At the r²SCAN level, a Ga atom (bonded to 4 O; 3.63 Å from the defect) at an O vacancy (charge 0; the missing O was bonded to 1 In and 3 Zn; nearest metals Zn at 1.6 Å, In at 1.7 Å, Zn at 1.8 Å, Zn at 2.8 Å and Zn at 3.3 Å) in InGaZnO₄ with an amorphous structure (remark: not checked against measurements; a learned potential made the glass; includes a lasting rearrangement of the glass; with the core hole its sign may differ) shows an initial-state ΔBE(Ga 1s) vs. the Ga mean in the defect-free film of -0.34 eV and an initial-state gallium 1s core-electron binding energy minus that of the same atom without the defect of -0.11 eV.